DFT results

- tetragonal W2B in I4/mcm, No. 140, +1.5% (110) biaxial strain, out-of-plane dimension fixed: MS2 electronic DOS in a window of about ±0.2 eV centered on the Fermi energy 0.578 states/eV per atom
- orthorhombic FrCs3Br4 in Cmmm, No. 65, -0.75% equibiaxial strain in (010): HSE06 calculated electronic band gap 5.35 eV
- trigonal CsNaMoCl6 in P312, No. 149, +2.4% equibiaxial strain in (0001): LDA calculated electronic band gap 0.00 eV
- Heusler NbRu2Ga: HSE06 atomic volume 14.4 Å^3/atom
- monoclinic ZrSe3 in P21/m, No. 11, +1.5% equibiaxial strain in (001): SCAN+rVV10 strain energy Es 3.663 meV per atom, mean biaxial stress (tension positive) 1.745 GPa
- rhombohedral Hg6S3Se2Te in R3m, No. 160: r²SCAN atomic volume 28.7 Å^3/atom
- orthorhombic ZnRuGa in Cmcm, No. 63: HSEsol electronic DOS in a window of about ±0.2 eV centered on the Fermi energy 0.291 states/eV per atom
- WRu2Cu in Ama2: r²SCAN electron-phonon coupling constant λ 0.491, electronic MFP λe (T = 300 K) 4.074 nm
- orthorhombic ordered In0.8Al0.2P in Imm2, No. 44: HSE06 (remark: doubtful: it includes the strain energy of another functional's geometry) heat of formation -0.40 eV atom⁻¹
- monoclinic LiVF6 in C2/m, No. 12: HSE06 calculated electronic band gap 4.89 eV
- hexagonal CsBaCO3F in P-6m2, No. 187: SevenNet-l3i5 (machine-learned potential) min. optical phonon freq. at Γ (imag. as negative) 56.61 cm^-1
- Zr2CO in R-3m, at 2 GPa: r2SCAN+rVV10 electronic DOS in a window of about ±0.2 eV centered on the Fermi energy 0.279 states/eV per atom, ⟨vF⟩ 6.802 10⁵ m/s, direction-averaged Drude plasma frequency 5.991 eV, ħω_p,ab 6.855 eV, bare c-axis plasma frequency ωp,c 3.702 eV, direction-averaged ρλ 11.93 10⁻¹⁶ Ω m²
- Mg2Sb2O7 in C2/m: HSE06 aggregate shear-wave velocity VS 2.891 km s⁻¹, Debye temperature (elastic) 402.8 K
- tetragonal BaAg2SiSe4 in I-42m, No. 121, +0.5% equibiaxial strain in (001): MS-B86bl strain energy Es 0.266 meV per atom, mean biaxial stress (tension positive) 0.328 GPa
- orthorhombic Nb2W2C3 in Imm2, No. 44: PET-OMat-S (machine-learned potential) atomic volume 12.1 Å^3/atom
- tetragonal Ni4AgAl5 in P4/mmm, No. 123: r2SCAN+rVV10 atomic volume 12.5 Å^3/atom